Simulation summary

At the HSE06 level, a Mg atom occupying a Hf lattice site neighboring an O vacancy in m-HfO₂ (charge +1, spin 1/2, on the O site with 3 Hf at a mean 2.08 Å, about C1 symmetry, nucleus: Hf with 7 O at 2.04 to 2.26 Å, 4.62 Å from the atom with the most spin) (remark: this charge is never the stable one; the isotropic part lacks core polarization) shows an isotropic component of the ¹⁷⁷Hf hyperfine tensor of 2.83 MHz and a dipolar ¹⁷⁷Hf hyperfine coupling constant T (A∥ = a_iso + 2T) of 0.96 MHz.